Simulation summary

Compound; Space group; Theory; Result
K3Sr(BO3)2; P-3m1, trigonal; r2SCAN; "real part of the relative permittivity at 633 nm 1.8; absorptive part ε2 of the complex permittivity for 633 nm light 0.02"
CaPt4Au intermetallic; F-43m, cubic; r2SCAN; "ε2^inter(3 eV) 13; ε2^inter(5 eV) 6.0"
Ni3Cr2Ti(PO4)6; R3, rhombohedral; r²SCAN+U; DOS at EF 0.24 per eV per atom
WCr2Pt8 intermetallic; Immm, orthorhombic; r2SCAN; "⟨V_Bader⟩(W) 12.2 Å3; ⟨V_Bader⟩(Cr) 10.3 Å3; ⟨V_Bader⟩(Pt) 17.5 Å3"
Rb2LiPuBr6 (rubidium lithium plutonium bromide); P21/c, monoclinic; r²SCAN+U; "Rb-site Vzz 1.20 ×10²¹ V/m²; asymmetry parameter of the electric field gradient at Rb 0.86; Rb quadrupolar coupling constant CQ (absolute value) 3.86 MHz; position of the highest-frequency peak in the rubidium NQR spectrum 2.15 MHz; Li-site Vzz -0.019 ×10²¹ V/m²; asymmetry parameter of the electric field gradient at Li 0.37"
ordered YGe0.5Si0.5; Amm2, orthorhombic; r2SCAN; "ħω_p 3.83 eV; rms Fermi velocity ⟨v_F²⟩^(1/2) 5.31 ×10⁵ m/s; ρ0λ product 18.4 ×10⁻¹⁶ Ω m²; smallest principal plasma frequency 1.99 eV; max. plasma freq. 5.63 eV; ρ0λ along the best axis 8.34 ×10⁻¹⁶ Ω m²"
LiCu6Al intermetallic; P-6m2, hexagonal; r2SCAN; "ħω_p 6.61 eV; rms Fermi velocity ⟨v_F²⟩^(1/2) 9.12 ×10⁵ m/s; ρ0λ product 10.9 ×10⁻¹⁶ Ω m²; smallest principal plasma frequency 6.09 eV; max. plasma freq. 7.55 eV; ρ0λ along the best axis 8.90 ×10⁻¹⁶ Ω m²"
ordered inverse spinel magnesium indium oxide; P4122, tetragonal; r²SCAN shifted to the HSE06 gap; "E_onset (direct absorption, α = 1/μm) 3.32 eV; computed excess of the optical onset over the energy gap 0.27 eV; E_onset (direct absorption, α = 10/μm) 3.90 eV; coefficient of direct absorption for 589 nm light 0.00 per μm; ideal solar conversion efficiency of a 0.5 micron thick PV cell without phonon-assisted absorption 2.4 %"